DFT results

Within PBEsol+D3, Cs₃Ag₂I in P4/mmm, No. 123 (uniaxial strain ∥ [100]: -3%) is found to have a calculated minimum vertical band gap of 1.101 eV.
In₂Al₅Sb₆As in R3m, No. 160 ((0001)-plane biaxial strain: -1.5%) was studied in HSE06, where its calculated minimum vertical band gap equals 0.624 eV, its strain energy equals 5.106 meV atom⁻¹ and its average of the two in-plane principal stresses (tension taken as positive) equals -1.848 GPa.
Within HSE03, Hf₂TiSiO₈ in Cmm2, No. 35 is found to have a calculated minimum vertical band gap of 3.446 eV.
ordered LiMg₀.₅Cd₀.₅N in R3m, No. 160 (with the lattice vectors of Li₂MgZnN₂) was studied in HSEsol, where its calculated minimum vertical band gap equals 2.033 eV and its directional harmonic mean hole mass ⟨1/mh*⟩⁻¹ equals 0.634 m0.
ZnTiF6 in Fm-3m was studied in GW (G0W0@r²SCAN) (remark: doubtful: the step to a band edge, which was taken from another method's bands, may not hold here), where its calculated minimum vertical band gap equals 8.653 eV.
Within r²SCAN-L, ordered Hf₀.₂₅Ti₀.₇₅O₂ in Immm, No. 71 (uniaxial ε_[100] = +1.6%, ε⊥ = 0) is found to have a calculated minimum vertical band gap of 2.238 eV.
Na2TlNbO4 in I-42m (+2% biaxial strain in the (110) plane) was studied in LDA, where its calculated minimum vertical band gap equals 3.492 eV.
Ba4SnGe3O12 in P1 (-2% biaxial strain in the (001) plane) was studied in TASK, where its calculated minimum vertical band gap equals 4.635 eV.
Within HSE06, In2HfBr5I in I4mm is found to have a calculated minimum vertical band gap of 3.448 eV and a median energy of optical transitions of 6.251 eV.
MgZnNa4Si2Se8 in Amm2 (at 1 GPa) was studied in HSE06, where its calculated minimum vertical band gap equals 2.257 eV.
Within DSH, Li₂TeCl₆ in P3̄1m, No. 162 (uniaxial strain ∥ [11̄00]: +1.5%) is found to have a calculated minimum vertical band gap of 4.502 eV.
Within HSE06, MgGa₂SSe₃ in P1, No. 1 is found to have a calculated minimum vertical band gap of 3.088 eV.